Simulation summary

With PBEsol, we obtain for Cd4HgS4Te(010) surface (Imm2) (8.5 Å film) a calculated energy gap of 0.85 eV. Calculations on Ga2Al3Sb2P3 (Cm) with PBEsol yield a directionally averaged hole effective mass (harmonic mean) of 0.301 m_e and an alloy formation enthalpy from the Cm parent compounds Ga2Al3Sb5 and Ga2Al3P5 of 26.76 meV/atom. Calculations on the (100) surface of Ag2In3 (P4/mbm) (3.7 Å film) with vdW-DF-cx (remark: doubtful) yield an electron work function of 3.77 eV. With r2SCAN, we obtain for a neutral P vacancy (site 2 of 4) in In2PAs (Cm) (32-atom cell) a calculated widest gap in the density of states around EF of 0.260 eV and a calculated E_gap (HOMO-LUMO) of 0.000 eV. With r2SCAN, we obtain for Cu4In3Bi (Pmm2) a calculated energy gap of 0.00 eV. With r2SCAN+SOC, we obtain for HfZrW2C4 (C2/m) an average DOS within approximately ±0.2 eV of the Fermi level of 0.279 states/eV per atom. With PET-OMat-S (machine-learned potential), we obtain for Sc4SnBiN2(11-20) surface (P-6m2) (5.0 Å film) a surface energy per unit area of 1.12 J m-2. With HSE06, we obtain for RhAl3(0001) surface (P63/mmc) (7.7 Å film) a calculated energy gap of 0.00 eV. Calculations on a substitutional Ca impurity at the Sr site in SrMg5 (P6/mmm) (1 in 12) with PBEsol yield an average DOS within approximately ±0.4 eV of the Fermi level of 0.591 states/eV per atom. Calculations on a (10-10) thin film of cesium bromide (about 13 Å thick, with Tl for the outermost Cs) with r2SCAN yield a conduction band minimum below the vacuum level of 2.07 eV. Calculations on a substitutional Tl impurity at the Al site in Ca3AuAl3Ge2 (P31m) (1 in 9) with r2SCAN yield a unit-cell edge length a of 7.027 Å, a unit-cell parameter c of 4.401 Å, a mean dopant-site bond length (CN = 12) of 3.132 Å and a ΔV/V (per-atom volumes) of 2.019 %. Calculations on Na2PtS2(010) surface (Immm) (13.2 Å film) with r2SCAN+D3(BJ)-ATM yield a valence band maximum below the vacuum level of 4.93 eV.